First-principles data

α-PbO2-type TiO2 with 1 Y for Ti and 1 P for Ti in 16 formula units, lowest arrangement found, stress-free
functional: LDA
remark: the same calculation in r2SCAN+rVV10 missed its lab check; the rutile cell can't hold a distortion that may lower it; the α-PbO2-type cell is partly reconstructed; these methods wrongly put other TiO2 phases below rutile; the α-PbO2-type cell's phonons weren't tested
total-energy difference (this phase minus rutile): -57.7 meV per formula unit

anatase TiO$_{2}$ supercell of 16 formula units with 1 In and 1 Ta substituting for Ti, lowest in energy of the arrangements tried, cell shape and volume relaxed
functional: GGA-PBEsol
remark: the same calculation in r2SCAN+rVV10 missed its lab check; the rutile cell can't hold a distortion that may lower it; these methods wrongly put other TiO2 phases below rutile
total-energy difference (this phase minus rutile): -40.9 meV per formula unit

anatase TiO2 with 1 Pb for Ti and 2 Ta for Ti in 16 formula units, lowest arrangement found, stress-free
functional: r2SCAN+rVV10
remark: this method missed its lab check; the rutile cell can't hold a distortion that may lower it; these methods wrongly put other TiO2 phases below rutile
total-energy difference (this phase minus rutile): -3.2 meV per formula unit